DFT results

r2SCAN meta-GGA predicts that a random mixed crystal of CuIn₀.₇₅Al₀.₂₅S₂ (I-42d) has a formation energy of -0.72 eV/atom. r2SCAN+rVV10 gives CdCl₂IIn (P2₁/m) a formation energy of -1.00 eV/atom. r2SCAN meta-GGA predicts that a random alloy of IrAl1.5Mg1.5 (P63/mmc) has a formation energy of -0.58 eV/atom. r2SCAN meta-GGA predicts that BaO₅Se₂ (P2₁/c) has a formation energy of -1.59 eV/atom. r2SCAN+rVV10 gives a random mixed crystal of Sb₃.₅₇₁Bi₀.₄₂₉GeTe₇ (P-3m1) a formation energy of -0.13 eV/atom. r2SCAN+rVV10 gives Tl2PtI4Br2 (C2/m) a formation energy of -0.53 eV/atom. r2SCAN+U gives Ca4Ti4O11 (P1) a formation energy of -3.30 eV/atom. r2SCAN meta-GGA gives a random alloy of Ti0.5Mg0.5B2 (P6/mmm) a formation energy of -0.59 eV/atom. r2SCAN meta-GGA gives AsCuGa₂Se₂ (I-4m2) a formation energy of -0.52 eV/atom. r2SCAN meta-GGA predicts that a random mixed crystal of Fe₀.₇₅Ru₀.₂₅Al₆ (Cmcm) has a formation energy of -0.18 eV/atom. r2SCAN meta-GGA gives Ni2Ta9S6 (P-62m) a formation energy of -0.84 eV/atom. r2SCAN meta-GGA predicts that Ge₃La₄S₁₂ (R3c) has a formation energy of -1.56 eV/atom.